Computed values

With MACE-MPA-0+D3(BJ) (machine-learned potential), we obtain for Hg7Se6Te (R3m) a formation energy of -0.2 eV/atom.